First-principles data

formula & space group & case & functional & remark & result \\
\hline
monoclinic ZrO₂ & - & Nb-Si pair (NbZr–SiZr), charge -1, spin 1, about C1 symmetry, nucleus: Nb with 7 O at 2.15 to 2.30 Å, part of the defect and with the most spin & HSE06 & transition-metal guests' couplings missed their lab check; much of the isotropic part may be the PAW potential's error; the PAW potential put a test molecule's isotropic part far off; the orbital term is left out, and may be large & ⁹³Nb isotropic hyperfine coupling constant -270 MHz \\
rutile SnO₂ & - & Al-Nb pair (AlSn–NbSn), charge +1, spin 1/2, about Cs symmetry, nucleus: Nb with 6 O at 1.89 to 2.08 Å, part of the defect, 4.69 Å from the atom with the most spin & DD-PBE0 on HSE06 geometries & transition-metal guests' couplings missed their lab check & ⁹³Nb isotropic hyperfine coupling constant -0.33 MHz; axial part (A∥ − A_iso)/2 of the niobium-93 hyperfine tensor 0.17 MHz \\
monoclinic HfO₂ & - & Nb-Sn pair (NbHf–SnHf), charge 0, spin 1/2, about C1 symmetry, nucleus: Nb with 7 O at 1.98 to 2.27 Å, part of the defect and with the most spin & DD-PBE0 on HSE06 geometries & transition-metal guests' couplings missed their lab check; much of the isotropic part may be the PAW potential's error; the PAW potential put a test molecule's isotropic part far off; the orbital term is left out, and may be large & ⁹³Nb isotropic hyperfine coupling constant -236 MHz \\
C & Fd3̄m & substitutional Nb (NbC), charge 0, spin 1/2, about D2d symmetry, nucleus: Nb with 12 C at 1.89 to 2.59 Å, part of the defect and with the most spin & DD-PBE0 on HSE06 geometries & transition-metal guests' couplings missed their lab check; much of the isotropic part may be the PAW potential's error; the PAW potential put a test molecule's isotropic part far off; the orbital term is left out, and may be large & ⁹³Nb isotropic hyperfine coupling constant -94.9 MHz \\